Computed values

Cl2 adsorbed on bare Rh(111), coverage 1.01 per nm², reacted: split into 2 × Cl (on Rh), 1 Cl-Cl bond opened by r²SCAN+rVV10 -> E_ads,nl (nonlocal dispersion part of the adsorption energy) -0.38 eV
β-Si3N4(0001) surface with 6.0 NH2 and 6.0 NH groups per nm², N atom (in Cl2H2HfN; bonded to 2 H and Hf; accepting an H bond from N) of the adsorbed product of the step N-HfCl3* + NH3 → N-HfCl2(NH2)* + HCl (earlier: HfCl4 binds at N-H and loses Cl as HCl), surface coverage 0.67 nm⁻² by PBEsol ΔSCF on r²SCAN+rVV10 geometries (remark: its lab check passed, but had no case like this; the product may have lower forms) -> N 1s binding energy (referenced to the vacuum level of the adsorbate-free surface, calibrated to one measured line) 401.23 eV, N 1s core-level shift with respect to the substrate line 0.68 eV
amorphous Ga-Zn-O with Ga:Zn = 2:1, Ga atom (bonded to 4 O at 1.86 to 1.89 Å), pristine structure from quench run 1 by LAK on r²SCAN geometries (remark: such values missed their lab check; a learned potential made the glass) -> ⁷¹Ga quadrupole coupling constant (C_Q) -13.2 MHz
bare TiN(100), reaction ZnEt2 → C4H9Zn* + H* (by C-H scission, on the surface's metal atoms; ZnEt2 = diethylzinc), 1.16 nm² cell, gas at 10 Pa by transition-state theory on r²SCAN+rVV10 (remark: this method missed its lab check on sticking probabilities; assumes that the H is carried off) -> log10 of the net rate per site in s⁻¹ at 150 °C, ignoring competing reactions -6.8, log10 of the net rate per site in s⁻¹ at 250 °C, ignoring competing reactions -4.6, log10 of the net rate per site in s⁻¹ at 350 °C, ignoring competing reactions -4.0, log10 of the net rate per site in s⁻¹ at 450 °C, ignoring competing reactions -3.4
cyclo[CH(SiH3)CHCHCHCH] adsorbed on the Si-terminated (011) surface of MnP-type RhSi (b < a < c) by optB88-vdW//rev-vdW-DF2 (remark: the same calculation in rev-vdW-DF2 missed its lab check; a pose with a barely broken bond is lower; some starts fell apart, so it may be short-lived) -> E_ads (negative if bound) -1.66 eV, formation energy w.r.t. SiH4(g) + CH4(g) + H2(g) 4.31 eV
zinc-blende GaAs (space group F-43m), C on As's site next to a vacancy of As, charge +2 by r2SCAN -> Ga Bader charge (one atom, 4.8 Å from the defect center) 0.61 e, As Bader charge averaged over 4 atoms located 5.2 Å from the center of the defect -0.67 e, As Bader charge averaged over 3 atoms located 5.4 Å from the center of the defect -0.65 e, As Bader charge (one atom, 5.9 Å from the defect center) -0.66 e, As Bader charge (one atom, 6.1 Å from the defect center) -0.66 e
bare RuAl(110), W atom (bonded to 6 Cl) of intact adsorbed WCl6, coverage 1.00 per nm² by r²SCAN ΔSCF on r²SCAN+rVV10 geometries (remark: its lab check passed, but had no case like this; its calibration, in a metal, may not carry over; at best metastable, as a reacted form is lower; less sure for a transition metal in a compound) -> W 4f7/2 core-level binding energy (CLBE, Fermi-level reference, aligned to one measured peak) 32.71 eV
amorphous SiO2 with 4.1 OH/nm², band of the Si-O stretch of OH bonded to Si (mixed with the bend of OH bonded to Si; one mode per cell) at the reacting site after the step O-H* + Si(nPr)Cl3 → O-Si(nPr)Cl2* + HCl, simulation cell of 1.5 nm² by r²SCAN+rVV10 (remark: one small patch, and a learned potential made the glass; the product may have lower forms) -> ⟨d⟩ of the stretching bonds 1.627 angstrom, Cartesian IFC between the bonded atoms in the bond direction 26.4 eV/Å², participation of the named motion in the band 36 %
c-Si, Au–F defect pair (Au_Si–F_i), charge -1, spin 1/2, about Cs symmetry, nucleus: Si with 3 Si at 2.31 to 2.33 Å and 1 Au at 2.34 Å, 4.03 Å from the atom with the most spin, mean of 2 alike by DD-PBE0 on HSE06 geometries (remark: sensitive to the k-mesh) -> integrated spin magnetization in the atom's Voronoi volume 0.059 electrons
perovskite SrTiO3 with 4 Sr replaced by Ba in a supercell of 8 formula units, one quasi-random cell, (001) film at -1% biaxial strain, space group P42mc, pseudocubic axes a ≤ b, single domain at 0 K and fixed strain by LDA (remark: the same calculation in r2SCAN+rVV10 missed its lab check; for one orientation of the dopants; the cell is polar, so this may be a frozen ferroelectric's response; r2SCAN+rVV10 missed a lab check of how strain shifts anatase's soft mode; omits the quantum motion that keeps real SrTiO3 non-polar) -> out-of-plane polarization change ΔP⊥ under a field of 1 MV/cm applied in the softer sense 6.24 μC cm⁻², ESD (1 MV/cm, field normal to film, softer sense) 3.42 J/cm³
a free-standing (101) film of 5 cation layers cut from non-polar orthorhombic (Pbcn) HfO2, indexed on a 4.9 × 5.7 × 5.2 Å cell, bare by r²SCAN+rVV10 (remark: not checked against measurements) -> tensile (+) or compressive (−) surface stress along the cell's 5.71 Å axis 1.80 N/m, tension-positive surface stress at right angles to the cell's 5.71 Å side 5.45 N/m, magnitude of the surface shear stress along the 5.71 Å cell edge 0.00 N/m
CH3CHCH2* → CH2CHCH2* + H* on the Si-terminated CoSi2(111) surface by rev-vdW-DF2 -> length of the breaking C-H bond in the transition state 1.45 angstrom, modulus of the imaginary harmonic frequency of the transition structure on a rigid slab 1012 1/cm, total net Bader charge of the adsorbed species in the TS geometry -0.42 e, zero-point energy correction to the forward activation energy -0.16 eV